Simulation summary

r²SCAN-L predicts that a two-dimensional crystal of Mo3TaSe8 in Pm, no. 6 (1 ML) (remark: doubtful: it includes the strain energy of another functional's geometry) has an enthalpy of formation of -0.73 eV per atom.